DFT results

When C17H17N3Zn (C2/c) is calculated with r2SCAN+rVV10, the ⟨q_Bader⟩(N) is -1.31 e, the ⟨q_Bader⟩(H) is 0.03 e, the ⟨q_Bader⟩(Zn) is 1.00 e and the ⟨q_Bader⟩(C) is 0.14 e.
We ran r2SCAN on PtAsO4 (I41md) and found that its ⟨q_Bader⟩(Pt) is 1.59 e, its ⟨q_Bader⟩(As) is 2.43 e and its ⟨q_Bader⟩(O) is -1.00 e.
We ran r2SCAN on MoZn3 (P63/mmc) and found that its ⟨q_Bader⟩(Mo) is 0.23 e and its ⟨q_Bader⟩(Zn) is -0.08 e.
When Sn2NbZr3C2 (P3m1) is calculated with r2SCAN, the ⟨q_Bader⟩(Zr) is 1.59 e, the ⟨q_Bader⟩(Nb) is 1.28 e, the ⟨q_Bader⟩(Sn) is -0.91 e and the ⟨q_Bader⟩(C) is -2.11 e.